the reaction Ru(CH2CHCHCH2)(PhEt)* → Ru(CH2CHCHCH)(PhEt)* + H* on Ru(0001) precovered with 0.6 PhEt per nm² (1.59 nm² cell, PhEt: ethylbenzene) was studied in r²SCAN+rVV10//rev-vdW-DF2 (remark: the same calculation in rev-vdW-DF2 missed its lab check on clean surfaces' barriers), where its energy of the transition state relative to the gas-phase reactant equals -3.37 eV and its energy of the transition state less that on the clean surface, both relative to the gas equals 0.20 eV.
Pt at an interstitial site in 4H-silicon carbide (P6_3mc, no. 186) (4H polytype, charge +1, spin 1/2, about C1 symmetry, nucleus: C with 4 Si at 1.85 to 1.91 Å, 2.68 Å from the atom with the most spin) was studied in PBEsol on HSE06 geometries, where its isotropic ¹³C hyperfine coupling a equals 11.5 MHz, its axial ¹³C hyperfine coupling b (A∥ = a + 2b) equals 2.18 MHz and its net spin on the atom (in its Voronoi cell) equals 0.019 electrons.
Within r²SCAN+rVV10, a 2D Ga2S3 monolayer of the α-In2Se3 structure type (-1% biaxial strain, single-domain P reversal at frozen lattice, initial state fourfold-metal down and sixfold-metal up, s is path length over all atoms) (remark: not checked against measurements) is found to have an electrostatic potential step at s = 1.97 Å (vacuum above minus below) of 0.00 V.
Ti(CH3CH(CH2)O)(CH3CH(CH3)O) adsorbed on Si/Ti-terminated Ti5Si3(0001) was studied in optB88-vdW//rev-vdW-DF2 (remark: the same calculation in rev-vdW-DF2 missed its lab check; the program warned about an electronic state), where its formation energy (against Ti(s), CH4(g), H2O(g) and H2(g)) equals -0.84 eV.
Within r²SCAN+rVV10, the etch step (*N)SiF3 + HF(g) → *NH + SiF4(g) (HF breaking the last Si-N back bond; once the site has reacted with 2 HF; the site also has a dative bond to *NH2) on NH2/NH-terminated a-Si3N4 (4.3 NH2 nm⁻², 4.3 NH nm⁻²) (initial coordination shell of Si: three F at 1.61, 1.61 and 1.63 Å, two N at 1.73 and 2.15 Å, rupture of the 1.73 Å bond, supercell area 1.16 nm²) (remark: its edge-sharing tetrahedra may be unusually reactive; one patch of a glass that a learned potential made; one site of one small amorphous model; the surface is metastable, as it has a lower form) is found to have a zero-point correction to the reaction energy (from the separated reactants to the separated products) of 0.06 eV.
Within r2SCAN meta-GGA, a Si vacancy with added H near the interface of Si3N4 on Si(001) (1.2 Å into the Si from interface 1) (remark: one site in one model; this method missed its lab check) is found to have a N-H bond length (charge state -1) of 1.013 Å, a harmonic N-H stretch wavenumber (charge state -1) of 3479 cm-1, an anharmonic N-H stretch wavenumber (charge state -1) of 3301 cm-1, a harmonic N-D stretch wavenumber (charge state -1) of 2542 cm-1 and an anharmonic N-D stretch wavenumber (charge state -1) of 2447 cm-1.
A self-supporting film (orientation (111), thickness 0.71 nm) of cubic Au (gold) (Fm-3m, no. 225) (slab of 3 atomic layers, ordered H adlayer (6.8 atoms/nm²) on the top surface) was studied in r2SCAN meta-GGA (remark: not checked against measurements; the adsorbed layer is unstable against desorbing as molecules), where its adsorption energy per H atom (against ½ H2, negative if bound, without zero-point energy) equals 0.14 eV.
Within DFT (PBEsol), randomly distributed Ir_Ta substitutional defects in cubic Ta (tantalum) (Im-3m, no. 229) (12.0 defects per 100 lattice sites) is found to have a root-mean-square displacement of the atoms from their lattice sites of 0.05 Å and a largest principal strain against the perfect crystal at equal volume (in any cell, uncertain by up to 2 points) of 0.2 %.
Within r2SCAN meta-GGA, an O atom (bonded to 3 In and 1 Zn; 2.95 Å from the defect) at interstitial H (charge +1; as a hydroxyl; nearest metals In at 2.5 Å, In at 2.6 Å, In at 2.6 Å, In at 2.7 Å and Ga at 2.8 Å) in In-Ga-Zn oxide (amorphous, 4:1:1 metal atomic ratio) (remark: not checked against measurements; a learned potential made the glass; without the cell's charged background, about 0.2 eV higher per unit of positive charge; with the core hole its sign may differ) is found to have an initial-state O 1s binding-energy shift (relative to its element's mean in the defect-free film) of 0.24 eV and an initial-state O 1s binding-energy shift (relative to the same atom without the defect) of 0.08 eV.
Within LAK on r²SCAN geometries, an O atom (bonded to 2 Ga and 1 Zn; 3.46 Å from the defect) at an O vacancy holding two H (charge +2; as one H on metal and a hydroxyl; the missing O was bonded to 3 Ga; nearest metals Ga at 1.9 Å, Ga at 2.0 Å, Ga at 2.1 Å, Zn at 3.0 Å and Ga at 3.1 Å) in amorphous Ga-Zn oxide (Ga:Zn = 5:1) (remark: such values missed their lab check; a learned potential made the glass) is found to have a quadrupole coupling C_Q of ¹⁷O of 5.21 MHz.
Pd in place of one Ti atom 2.8 Å below the Si/Ti-terminated C54-TiSi2(131) surface (axes a < b < c) was studied in RPBE on rescaled rev-vdW-DF2 geometries (remark: the same calculation in rev-vdW-DF2 missed its lab check on pure metals), where its substitution energy (Pd taken from solid Pd, Ti returned to solid Ti) equals 1.37 eV and its segregation energy (from the like site 4.6 Å deep, negative if this site is favored) equals 0.24 eV.
the elementary step *CHOH → *COH + *H on tetragonal-phase MoSi2(110) with mixed Mo/Si termination was studied in r²SCAN+rVV10//rev-vdW-DF2 (remark: the same calculation in rev-vdW-DF2 missed its lab check), where its activation barrier from the adsorbed reactant equals 0.38 eV.
Substitutional Cd on the Sc site in monoclinic ordered Sc0.125Al0.875N (Cm, no. 8) (ordered alloy) was studied in DD-RSH-CAM (remark: this charge state isn't settled), where its distance from the Cd atom to its nearest neighbour, N (charge +2) equals 2.15 Å, its displacement of the Cd atom from the lattice site (charge +2) equals 0.02 Å, its distance from the Cd atom to its nearest neighbour, N (charge +1) equals 2.07 Å, its displacement of the Cd atom from the lattice site (charge +1) equals 0.10 Å, its distance from the Cd atom to its nearest neighbour, N (charge 0) equals 2.11 Å and its displacement of the Cd atom from the lattice site (charge 0) equals 0.12 Å.
An O atom (bonded to 1 Ga and 3 Zn; 3.58 Å from the defect) at interstitial H (charge -1; as a hydroxyl; nearest metals Zn at 2.3 Å, Zn at 2.4 Å, Zn at 2.5 Å, Ga at 2.5 Å and Zn at 2.7 Å) in amorphous gallium zinc oxide with an atomic Ga:Zn ratio of 1:5 was studied in r2SCAN meta-GGA (remark: not checked against measurements; a learned potential made the glass; metals trap two of the electrons, and in HSE06 such forms are almost never as stable as charge +1; includes a lasting rearrangement of the glass; without the cell's charged background, about 0.2 eV higher per unit of positive charge; with the core hole its sign may differ), where its initial-state O 1s binding-energy shift (relative to its element's mean in the defect-free film) equals 0.13 eV and its initial-state O 1s binding-energy shift (relative to the same atom without the defect) equals -0.17 eV.
An O atom (bonded to 3 In and 1 Zn; 3.04 Å from the defect) at an O vacancy holding one H (charge +1; as H on metal; the missing O was bonded to 1 In and 3 Zn; nearest metals Zn at 2.0 Å, In at 2.2 Å, Zn at 2.3 Å, In at 3.0 Å and Zn at 3.1 Å) in amorphous indium zinc oxide with an atomic In:Zn ratio of 1:1 was studied in HSE06 on r²SCAN geometries (remark: such values missed their lab check; a learned potential made the glass; includes a lasting rearrangement of the glass), where its quadrupole coupling C_Q of ¹⁷O equals 3.61 MHz.
A recoiling O atom in InGaZnO4 (layered, Ga/Zn-ordered structure, axes b < a < c, bonded to 2 Ga and 2 Zn, 182-atom cell at 0 K, kicked about 3° off the line of one of its bonds, away from that neighbour, 62° from pointing at a bonded neighbour, 102° from the c axis, on a line that passes 1.0 Å from the O atom 4.2 Å ahead, one trajectory after a recoil of 15.7 eV) was studied in r2SCAN meta-GGA (remark: not checked against measurements), where its energy stored in the relaxed damage equals 5.98 eV.
interstitial H in amorphous In-Ti oxide (In:Ti = 5:1) was studied in HSE06 (relaxed in HSE06) (remark: a learned potential made the glass; not checked against measurements; in r2SCAN it would probably ionise first at some sites), where its standard deviation over sites of the lowest single-hop barrier (charge -1, H moves among the metals) equals 0.32 eV.
Within rev-vdW-DF2//r²SCAN+rVV10, the etch step *TiI3 + *I → TiI4(g) (the Ti is an adatom, and takes I from the terrace) on Ti(0001) with a terrace I density of 3.4 per nm² (1.19 nm² supercell) (remark: not checked against measurements; a higher saddle may lie on the way; its electronic state is in doubt; other bonds change too; r2SCAN+rVV10's magnetism here may be an artefact; the reference surface isn't in its lowest form) is found to have a reverse barrier (from the adsorbed products) of 0.08 eV.
Within HSE06 hybrid DFT, Na on Mg's site in MgO (Fm-3m) (charge 0, spin 1/2, about Cs symmetry, nucleus: O with 6 Mg at 2.09 to 2.13 Å, 2.9 Å from the atom with the most spin, mean of 2 alike) (remark: HSE06, which gave the structure, may spread the hole too far; its structure isn't quite that of the measured centre) is found to have an isotropic ¹⁷O hyperfine coupling a of -2.37 MHz, an axial ¹⁷O hyperfine coupling b (A∥ = a + 2b) of -7.47 MHz, a quadrupole coupling eQVzz/h of ¹⁷O of -0.91 MHz, a field-gradient asymmetry η of 0.36, a net spin on the atom (in its Voronoi cell) of 0.043 electrons and a net s spin on the atom (in its PAW sphere) of 0.001 electrons.
An ordered monolayer of the sulfonic acid C12H26O3S (R-SO3H → RSO3* + H*, R = dodecyl, H* on a surface anion) on bare β-Ga2O3(010) was studied in r²SCAN+rVV10 on rev-vdW-DF2 geometries (remark: this kind of calculation missed its lab check), where its packing density with the lowest energy per molecule (out of 1.46, 2.91 and 4.37) equals 1.46 molecules/nm².
One He atom in amorphous phase of Y2Si2O7 (at one cell's bottleneck, in a ring of 2 Y, 2 Si and 4 O atoms, centred 1.67 Å from the nearest atom of the undisturbed glass, closest contact He to O 2.11 Å) was studied in r²SCAN on r²SCAN+rVV10 geometries (remark: not checked against measurements; a learned potential made the glass), where its barrier to permeation (highest point of the easiest path through the glass, relative to the free gas) equals 1.38 eV and its barrier to diffusion (highest point of the easiest path through the glass, relative to the lowest site) equals 1.30 eV.
the one-electron reduction of aqueous [WO2F2(OH)2]²⁻ to [WO2F2(OH)2]³⁻ was studied in PBE0-D3(BJ)/SMD//B3LYP-D4 with no outer waters and a literature proton hydration energy (remark: the same calculation in ωB97M-V/SMD missed its lab check; the method's mean absolute error on like measurements is 0.38 V), where its standard reduction potential vs SHE equals -2.34 V.
Within DD-PBE0 on HSE06 geometries, the N-S pair (N_P–S_P) in zinc-blende gallium phosphide (F-43m, no. 216) (charge 0, spin 1/2, about Cs symmetry, nucleus: Ga with 3 P at 2.34 to 2.35 Å and 1 S at 2.40 Å, 4.31 Å from the atom with the most spin) (remark: this charge is never the stable one) is found to have a net spin on the atom (in its Voronoi cell) of 0.036 electrons.
Within HSE06 hybrid DFT, an O vacancy close to the o-HfO2(100)/a-SiO2 heterointerface (4.5 Å inside o-HfO2 from interface #1, site with 3 Hf neighbours) (remark: one site in one model; this method missed its lab check) is found to have a transition level above valence band of orthorhombic HfO2 (+1/0) of 4.22 eV, a transition level below conduction band of orthorhombic HfO2 (+1/0) of 1.81 eV, a transition level above valence band of amorphous SiO2 (+1/0) of 4.80 eV, a transition level below conduction band of amorphous SiO2 (+1/0) of 2.67 eV, a transition level above valence band of orthorhombic HfO2 (0/-2) of 5.34 eV and a transition level below conduction band of orthorhombic HfO2 (0/-2) of 0.69 eV.
Ir-substituted RuAl(110) (one Al replaced in the terminating Al/Ru plane) was studied in BEEF-vdW on rescaled rev-vdW-DF2 geometries (remark: the same calculation in rev-vdW-DF2 missed its lab check on pure metals), where its substitution energy (Ir taken from solid Ir, Al returned to solid Al) equals 1.82 eV and its segregation energy (from the like site 4.2 Å deep, negative if this site is favored) equals -0.28 eV.
aqueous Si–Si hydrolysis of the silicon model cluster Si(SiH3)(OH)2–SiH3 (microsolvated by 4 additional waters, in pure water, direct adduct-free channel) was studied in LC-ωPBE-D3(BJ)/SMD//B3LYP-D4 (remark: this method missed its lab check; the change with temperature is unreliable), where its log10 of the Eyring rate per bond in s⁻¹ (80 °C, in pure water) equals -3.9 and its log10 of the Eyring rate per bond in s⁻¹ (160 °C, in pure water) equals -2.7.
Within RPBE//rev-vdW-DF2, SiHI* → SiH* + I* on Co/Si-terminated CoSi2(110) (remark: not checked against measurements) is found to have a reaction energy (each species adsorbed separately) of -0.73 eV.
Within r2SCAN meta-GGA, ZrN (Fm-3m) (in shear on (110) along [001], other stresses relaxed) (remark: not checked against measurements; approximate; only a few wavevectors were tested) is found to have a true stress at the first instability (by a soft phonon) of 47.6 GPa and an engineering shear strain at the first instability of 34.5 %.
Within B3LYP-D4/C-PCM with no outer waters, the aqueous [Ce(C2O4)2(OH)(H2O)2]²⁻ ion (distorted capped trigonal prismatic, doublet, ligand bound by 4 carboxyl O; ligand, in any protonation state: oxalate) is found to have a shortest bond length from Ce to the ligand's carboxyl O of 2.459 Å, a longest bond length from Ce to the ligand's carboxyl O of 2.479 Å, a bond length from Ce to hydroxide of 2.317 Å, a shortest bond length from Ce to water of 2.643 Å and a longest bond length from Ce to water of 2.907 Å.
H interstitial in amorphous In-Ge-O (In:Ge = 5:1) was studied in DD-PBE0 (remark: a learned potential made the glass; the activation energy is too high, to judge by measurements on In-Ga-Zn oxides), where its standard deviation over samples of the long-range migration barrier from the deepest site (charge +1) equals 0.17 eV.
Within rev-vdW-DF2, an ordered monolayer of the thiol C7H8S (R-SH → RS* + ½ H2, R = benzyl) on pristine Rh(111) (surface density 3.22 molecules per nm², 1 in each cell) (remark: this kind of calculation missed its lab check; such tilts were far too large) is found to have a tilt of the tails from the surface normal of 54 degrees.
Within r²SCAN+rVV10, initially bare In0.5Ga0.5As(110), after adsorbing 4.1 Cl per nm² (1.46 nm² cell) (remark: a rebuilt layer, which a real surface needn't reach; the alloy is an ordered stand-in) is found to have a mean Bader charge before the modification (surface In bonded to 1 Cl of the added atoms) of 0.77 e, a mean Bader charge after the modification (surface In bonded to 1 Cl of the added atoms) of 0.99 e, a mean length of the intact back bonds to As before the modification (surface In bonded to 1 Cl of the added atoms) of 2.618 Å and a mean length of the intact back bonds to As after the modification (surface In bonded to 1 Cl of the added atoms) of 2.608 Å.